Simulation summary

Formula  Symmetry  Case  Functional  Remark  Result
intermetallic TaW₂Mo₂ (0001)  R3̄m, No. 166  13.7 Å slab  HISS  -  density of states within about 0.2 eV of the Fermi level 0.487 states/eV per atom
yttrium bismuth sulfide Y₃Bi₂S  P3̄m1, No. 164  (101̄0) surface plane, 14.6 Å slab  r2SCAN  doubtful  density of states within about 0.2 eV of the Fermi level 0.404 states/eV per atom
intermetallic W₄Ni₃ (010)  Cm, No. 8  5.3 Å slab  r2SCAN  doubtful: the cells may differ in a second way, such as a distortion that only some of them made, so their differences needn't come from the stated change  density of states within about 0.2 eV of the Fermi level 0.945 states/eV per atom
Y₆C₂N (010)  C2/m, No. 12  3.5 Å slab  r2SCAN  -  density of states within about 0.2 eV of the Fermi level 0.833 states/eV per atom
intermetallic YAu₄Zn₃ (101̄0)  R3̄m, No. 166  3.8 Å slab  HSE06  doubtful  density of states within about 0.2 eV of the Fermi level 0.395 states/eV per atom
intermetallic Sc₆Ru₅Ag (001)  Immm, No. 71  6.7 Å slab  r2SCAN  -  density of states within about 0.2 eV of the Fermi level 0.908 states/eV per atom
titanium selenide TiSe  -  film, in (112̄0) orientation,, approximately 8 Å thick, with Te on the outermost Se sites  MS1  -  density of states within about 0.2 eV of the Fermi level 0.688 states/eV per atom
intermetallic ScPd₂Sn  -  film, in (101̄0) orientation,, film thickness ~12 Å, plane indexed on the ordered lattice, Ag replacing the outermost Pd atoms  HSE06  -  density of states within about 0.2 eV of the Fermi level 0.434 states/eV per atom
scandium copper selenide Sc₂CuSe  Cmcm, No. 63  (001) surface plane, 11.6 Å slab  r2SCAN  -  density of states within about 0.2 eV of the Fermi level 0.547 states/eV per atom
intermetallic Ti₃MoRh (001)  Cmcm, No. 63  8.8 Å slab  HSE12s  -  density of states within about 0.2 eV of the Fermi level 0.700 states/eV per atom
CuPtSb  Cmce  (110) surface, 9.8 Å film  PBEsol  -  density of states within about 0.2 eV of the Fermi level 0.434 states/eV per atom
barium copper nitride Ba₂CuN₂  I4/mmm, No. 139  (100) surface plane, 6.0 Å slab  r2SCAN+SOC  -  density of states within about 0.2 eV of the Fermi level 0.598 states/eV per atom
intermetallic YNiZn₃ (001)  P2₁/m, No. 11  13.0 Å slab  r2SCAN  -  density of states within about 0.2 eV of the Fermi level 0.618 states/eV per atom
calcium nickel germanide Ca₂Ni₂Ge  -  film, in (100) orientation,, film thickness ~9 Å, plane indexed on the ordered lattice, Li replacing the outermost Ca atoms  vdW-DF-cx  -  density of states within about 0.2 eV of the Fermi level 0.682 states/eV per atom
PtAu3  I4/mmm  (100) surface, 10.3 Å film  r2SCAN  doubtful  density of states within about 0.2 eV of the Fermi level 0.304 states/eV per atom
vanadium telluride V₂Te₃  C2/m, No. 12  two-dimensional (2D) nanosheet, 1 ML  r2SCAN+D3(BJ)  -  density of states within about 0.2 eV of the Fermi level 0.514 states/eV per atom
Sc3Au2Cu  P4/mmm  (110) surface, 11.7 Å film  HSE06  -  density of states within about 0.2 eV of the Fermi level 0.548 states/eV per atom
Ca3AgIn2  P4/mmm  -  vdW-DF-cx  doubtful  density of states within about 0.2 eV of the Fermi level 0.510 states/eV per atom
intermetallic BaPd₂InAl (100)  P4/nmm, No. 129  9.1 Å slab  PBEsol  -  density of states within about 0.2 eV of the Fermi level 0.622 states/eV per atom
intermetallic Ru₃Ir (101̄0)  P6₃/mmc, No. 194  9.3 Å slab  vdW-DF3-opt1  doubtful  density of states within about 0.2 eV of the Fermi level 1.405 states/eV per atom
lanthanum tantalum nitride La₃Ta₂N₆  -  film, in (101) orientation,, film thickness ~12 Å  r2SCAN  -  density of states within about 0.2 eV of the Fermi level 0.153 states/eV per atom
Mn3C2  R-3c  -  r2SCAN  -  density of states within about 0.2 eV of the Fermi level 0.261 states/eV per atom; spin polarisation near the Fermi level -30.04 %; largest spin moment on one atom 2.473 μB
Sr6Pt2Pd  -  (10-10) film, about 13 Å thick (on the ordered crystal's own axes)  MS-B86bl  doubtful  density of states within about 0.2 eV of the Fermi level 0.430 states/eV per atom
intermetallic Ta₂NbRu₂Cu (110)  P4mm, No. 99  8.5 Å slab  BEEF-vdW  -  density of states within about 0.2 eV of the Fermi level 0.690 states/eV per atom